First-principles data

compound & space group & method & result \\
\hline
tetragonal CaGaAl & P4/nmm & r2SCAN meta-GGA & electric field gradient V$_{zz}$ at Ca 0.20 ×10²¹ V/m²; electric field gradient asymmetry η at the calcium nucleus 0.00; absolute value of eQV_zz/h at the calcium nucleus 0.196 MHz; highest Ca NQR frequency 0.042 MHz; electric field gradient V$_{zz}$ at Ga -0.21 ×10²¹ V/m²; electric field gradient asymmetry η at the gallium nucleus 0.00 \\
tetragonal ScFeC$_2$ & P4/nmm & r2SCAN meta-GGA & electric field gradient V$_{zz}$ at Sc -0.59 ×10²¹ V/m²; electric field gradient asymmetry η at the scandium nucleus 0.00; absolute value of eQV_zz/h at the scandium nucleus 3.13 MHz; highest Sc NQR frequency 0.671 MHz; electric field gradient V$_{zz}$ at Fe 0.87 ×10²¹ V/m²; electric field gradient asymmetry η at the iron nucleus 0.00 \\
LaMnRuGe2 & I-4m2 & r2SCAN meta-GGA & electric field gradient V$_{zz}$ at La -6.31 ×10²¹ V/m²; electric field gradient asymmetry η at the lanthanum nucleus 0.00; absolute value of eQV_zz/h at the lanthanum nucleus 31.5 MHz; highest La NQR frequency 6.74 MHz; electric field gradient V$_{zz}$ at Mn 1.69 ×10²¹ V/m²; electric field gradient asymmetry η at the manganese nucleus 0.00 \\
triclinic AgCu₂RuF₈ & P1̄, No. 2 & r2SCAN+U & electric field gradient V$_{zz}$ at Ag -6.54 ×10²¹ V/m²; electric field gradient asymmetry η at the silver nucleus 0.92; electric field gradient V$_{zz}$ at Cu 19.3 ×10²¹ V/m²; electric field gradient asymmetry η at the copper nucleus 0.77; absolute value of eQV_zz/h at the copper nucleus 103 MHz; highest Cu NQR frequency 56.2 MHz \\
tetragonal Hf$_9$InSn$_2$ & P4/mmm & r2SCAN meta-GGA & electric field gradient V$_{zz}$ at In -0.68 ×10²¹ V/m²; electric field gradient asymmetry η at the indium nucleus 0.00; absolute value of eQV_zz/h at the indium nucleus 12.6 MHz; highest In NQR frequency 2.11 MHz; electric field gradient V$_{zz}$ at Sn -0.42 ×10²¹ V/m²; electric field gradient asymmetry η at the tin nucleus 0.00 \\
orthorhombic NaRhGeO$_4$ & Imma & r2SCAN meta-GGA & electric field gradient V$_{zz}$ at Ge -6.94 ×10²¹ V/m²; electric field gradient asymmetry η at the germanium nucleus 0.45; absolute value of eQV_zz/h at the germanium nucleus 32.9 MHz; highest Ge NQR frequency 5.39 MHz \\
orthorhombic CaYNi$_2$In$_4$ & Amm2 & r2SCAN meta-GGA & electric field gradient V$_{zz}$ at Ca -1.83 ×10²¹ V/m²; electric field gradient asymmetry η at the calcium nucleus 0.98; absolute value of eQV_zz/h at the calcium nucleus 1.81 MHz; highest Ca NQR frequency 0.347 MHz; electric field gradient V$_{zz}$ at Y 6.34 ×10²¹ V/m²; electric field gradient asymmetry η at the yttrium nucleus 0.89 \\
orthorhombic Ag$_2$SnTeSe$_2$ & Cmc2$_1$ & r2SCAN+rVV10 & electric field gradient V$_{zz}$ at Se 29.0 ×10²¹ V/m²; electric field gradient asymmetry η at the selenium nucleus 0.08 \\
triclinic Au$_6$GaSi & P$\bar{1}$ & r2SCAN meta-GGA & electric field gradient V$_{zz}$ at Ga 9.91 ×10²¹ V/m²; electric field gradient asymmetry η at the gallium nucleus 0.92; absolute value of eQV_zz/h at the gallium nucleus 41.0 MHz; highest Ga NQR frequency 23.2 MHz; electric field gradient V$_{zz}$ at Si 4.62 ×10²¹ V/m²; electric field gradient asymmetry η at the silicon nucleus 0.65 \\
rhombohedral BaIr$_2$Zn & R3m & r2SCAN meta-GGA & electric field gradient V$_{zz}$ at Ba -18.7 ×10²¹ V/m²; electric field gradient asymmetry η at the barium nucleus 0.00; absolute value of eQV_zz/h at the barium nucleus 107 MHz; highest Ba NQR frequency 53.3 MHz; electric field gradient V$_{zz}$ at Zn 12.5 ×10²¹ V/m²; electric field gradient asymmetry η at the zinc nucleus 0.00 \\
AgBIF4 & C2/m & r2SCAN+rVV10 & electric field gradient V$_{zz}$ at I 110 ×10²¹ V/m²; electric field gradient asymmetry η at the iodine nucleus 0.62; absolute value of eQV_zz/h at the iodine nucleus 1836 MHz; highest I NQR frequency 517 MHz \\
monoclinic In$_5$S$_5$Cl & P2$_1$/m & r2SCAN meta-GGA & electric field gradient V$_{zz}$ at Cl -6.42 ×10²¹ V/m²; electric field gradient asymmetry η at the chlorine nucleus 0.49; absolute value of eQV_zz/h at the chlorine nucleus 12.7 MHz; highest Cl NQR frequency 6.59 MHz \\
tetragonal ScMgGa$_2$ & P4/mmm & r2SCAN meta-GGA & electric field gradient V$_{zz}$ at Sc -0.86 ×10²¹ V/m²; electric field gradient asymmetry η at the scandium nucleus 0.00; absolute value of eQV_zz/h at the scandium nucleus 4.55 MHz; highest Sc NQR frequency 0.976 MHz; electric field gradient V$_{zz}$ at Mg 0.55 ×10²¹ V/m²; electric field gradient asymmetry η at the magnesium nucleus 0.00 \\
monoclinic C$_3$H$_7$NO$_5$ & P2$_1$/c & r2SCAN+rVV10 & electric field gradient V$_{zz}$ at N -0.25 ×10²¹ V/m²; electric field gradient asymmetry η at the nitrogen nucleus 0.85; absolute value of eQV_zz/h at the nitrogen nucleus 0.125 MHz; highest N NQR frequency 0.121 MHz \\
Sc3AlN & Pm-3m & r2SCAN meta-GGA & electric field gradient V$_{zz}$ at Sc -7.44 ×10²¹ V/m²; electric field gradient asymmetry η at the scandium nucleus 0.00; absolute value of eQV_zz/h at the scandium nucleus 39.6 MHz; highest Sc NQR frequency 8.48 MHz; electric field gradient V$_{zz}$ at Al 0.00 ×10²¹ V/m²; electric field gradient V$_{zz}$ at N 0.00 ×10²¹ V/m² \\
monoclinic Cs$_2$SrCeSe$_4$ & P2/m & r2SCAN+rVV10 & electric field gradient V$_{zz}$ at Sr 3.03 ×10²¹ V/m²; electric field gradient asymmetry η at the strontium nucleus 0.49; absolute value of eQV_zz/h at the strontium nucleus 22.4 MHz; highest Sr NQR frequency 3.65 MHz; electric field gradient V$_{zz}$ at Ce 8.81 ×10²¹ V/m²; electric field gradient asymmetry η at the cerium nucleus 0.80 \\